DFT results

1. Ni1 Rh2 Sb1 in Pmmn: r2SCAN+SOC MCA constant 0.099 MJ/m³, magnetocrystalline anisotropy energy 0.036 meV per magnetic atom
2. Au2 Mn2 Pd3 in C2/m: r2SCAN+SOC MCA constant 0.22 MJ/m³, magnetocrystalline anisotropy energy 0.075 meV per magnetic atom
3. Y2Fe3CoSi4 in P-4m2: r2SCAN+SOC MCA constant -0.38 MJ/m³, magnetocrystalline anisotropy energy -0.12 meV per magnetic atom
4. B4 Co1 Fe3 in Pm: r2SCAN+SOC MCA constant 0.62 MJ/m³, magnetocrystalline anisotropy energy 0.082 meV per magnetic atom
5. FeRhF6 in R-3: r2SCAN+SOC MCA constant 0.11 MJ/m³, magnetocrystalline anisotropy energy 0.067 meV per magnetic atom, magnetic anisotropy field H_K 0.46 T, magnetic hardness parameter 0.62, theoretical maximum energy product 72 kJ/m³
6. Fe4 Ge1 V1 in C2/m: r2SCAN+SOC MCA constant 0.75 MJ/m³, magnetocrystalline anisotropy energy 0.069 meV per magnetic atom, magnetic anisotropy field H_K 1.4 T, magnetic hardness parameter 0.74, theoretical maximum energy product 339 kJ/m³
7. Ti7Ga2 in P-3m1: r2SCAN+SOC MCA constant 0.0089 MJ/m³, magnetocrystalline anisotropy energy 0.0014 meV per magnetic atom
8. Fe4 Hf1 Zn8 in I4/mmm: r2SCAN+SOC MCA constant 0.36 MJ/m³, magnetocrystalline anisotropy energy 0.10 meV per magnetic atom
9. V3Mn3Si2 in R32: r2SCAN+SOC MCA constant -0.13 MJ/m³, magnetocrystalline anisotropy energy -0.013 meV per magnetic atom
10. Zr4FeCo3 in I4/mmm: r2SCAN+SOC MCA constant -0.12 MJ/m³, magnetocrystalline anisotropy energy -0.026 meV per magnetic atom
11. Co8 Fe1 Zr3 in R3m: r2SCAN+SOC MCA constant 0.0030 MJ/m³, magnetocrystalline anisotropy energy 0.0003 meV per magnetic atom
12. V2 W1 in P-3m1: r2SCAN+SOC MCA constant -1.83 MJ/m³, magnetocrystalline anisotropy energy -0.24 meV per magnetic atom
13. Cr1 Se4 Tl4 in C2/m: r2SCAN+SOC MCA constant 0.16 MJ/m³
14. FeScO3 in Pnma: r2SCAN+SOC MCA constant 0.032 MJ/m³, magnetocrystalline anisotropy energy 0.010 meV per magnetic atom
15. Fe1 Ge1 V2 in Ama2: r2SCAN+SOC MCA constant 0.069 MJ/m³, magnetocrystalline anisotropy energy 0.022 meV per magnetic atom
16. Cu4 Ni1 Se4 in I-42m: r2SCAN+SOC MCA constant 0.034 MJ/m³, magnetocrystalline anisotropy energy 0.035 meV per magnetic atom
17. Al2 Ni3 Pt3 in Pmmm: r2SCAN+SOC MCA constant 0.33 MJ/m³, magnetocrystalline anisotropy energy 0.072 meV per magnetic atom, magnetic anisotropy field H_K 4.2 T, magnetic hardness parameter 3.23, theoretical maximum energy product 8 kJ/m³
18. Hf1 Mn2 Nb1 in I4/mmm: r2SCAN+SOC MCA constant -0.44 MJ/m³, magnetocrystalline anisotropy energy -0.095 meV per magnetic atom
19. Li6FeN4 in P42/nmc: r2SCAN+SOC MCA constant 0.028 MJ/m³, magnetocrystalline anisotropy energy 0.017 meV per magnetic atom
20. Pd3 Pt5 in P4/mmm: r2SCAN+SOC MCA constant 0.99 MJ/m³, magnetocrystalline anisotropy energy 0.093 meV per magnetic atom
21. Fe2 Ge2 Y1 in I4/mmm: r2SCAN+SOC MCA constant -0.74 MJ/m³, magnetocrystalline anisotropy energy -0.19 meV per magnetic atom
22. Mn1 Ta1 Ti1 in Imma: r2SCAN+SOC MCA constant 1.67 MJ/m³, magnetocrystalline anisotropy energy 0.50 meV per magnetic atom
23. CoNiPd in I4mm: r2SCAN+SOC MCA constant 1.06 MJ/m³, magnetocrystalline anisotropy energy 0.12 meV per magnetic atom, magnetic anisotropy field H_K 2.8 T, magnetic hardness parameter 1.22, theoretical maximum energy product 179 kJ/m³
24. Al1 Fe2 Ga1 Ni2 Ti2 in P-4m2: r2SCAN+SOC MCA constant -0.22 MJ/m³, magnetocrystalline anisotropy energy -0.069 meV per magnetic atom